Calculated properties

6H-perovskite Ba3BiIr2O9, 193Ir Mössbauer resonance by DFT-r2SCAN -> isomer shift against Ir metal (Ir) -0.50 mm/s
Y6IrBi2 [P-62m], 193Ir Mössbauer spectrum by r2SCAN+rVV10 -> isomer shift against Ir metal (Ir) 2.08 mm/s
Sr2ZrIrO6 [P21/c], 193Ir Mössbauer resonance by DFT-r2SCAN -> isomer shift against Ir metal (Ir) -1.07 mm/s
Ti3Ir2Ga3 [P-62m], 193Ir Mössbauer resonance by DFT-r2SCAN -> isomer shift against Ir metal (Ir) 1.75 mm/s